Computed values

According to r2SCAN meta-GGA, Sc2RuIrGa4 [Amm2] has a hyperbolic bandwidth of 0.00 eV and an average interband dielectric loss factor ε″ over the 800–2500 nm band of 37.
At the r2SCAN meta-GGA level, Mg3Ir5B2 [P4/mbm] shows a hyperbolic bandwidth of 0.00 eV and an average interband dielectric loss factor ε″ over the 800–2500 nm band of 25.
According to r2SCAN meta-GGA, YAuIn2 [P4/mmm] has a hyperbolic bandwidth of 0.00 eV and an average interband dielectric loss factor ε″ over the 800–2500 nm band of 32.
According to r2SCAN meta-GGA, SrNbO3 [Pnma] has a hyperbolic bandwidth of 0.00 eV and an average interband dielectric loss factor ε″ over the 800–2500 nm band of 0.31.
At the r2SCAN meta-GGA level, Ca2Au3Ga4Sb [P-4m2] shows a hyperbolic bandwidth of 0.00 eV and an average interband dielectric loss factor ε″ over the 800–2500 nm band of 43.
At the r2SCAN meta-GGA level, TiZnAl6 [P4/mmm] shows a hyperbolic bandwidth of 0.00 eV and an average interband dielectric loss factor ε″ over the 800–2500 nm band of 70.
According to r2SCAN meta-GGA, La3Ag2In [P4/mmm] has a hyperbolic bandwidth of 0.00 eV and an average interband dielectric loss factor ε″ over the 800–2500 nm band of 33.
At the r2SCAN meta-GGA level, SrCa5Pd6 [Immm] shows a hyperbolic bandwidth of 0.00 eV and an average interband dielectric loss factor ε″ over the 800–2500 nm band of 37.
According to r2SCAN meta-GGA, HfCoCu [Cmcm] has a hyperbolic bandwidth of 0.00 eV and an average interband dielectric loss factor ε″ over the 800–2500 nm band of 38.
According to r2SCAN+rVV10, Y5BiSe5 [C2/m] has a hyperbolic bandwidth of 0.00 eV and an average interband dielectric loss factor ε″ over the 800–2500 nm band of 4.5.
According to r2SCAN meta-GGA, Ca3Mg9Pd2 [Immm] has a hyperbolic bandwidth of 0.00 eV and an average interband dielectric loss factor ε″ over the 800–2500 nm band of 36.
At the r2SCAN+rVV10 level, In2Ga3Bi2 [C2/m] shows a hyperbolic bandwidth of 0.00 eV and an average interband dielectric loss factor ε″ over the 800–2500 nm band of 73.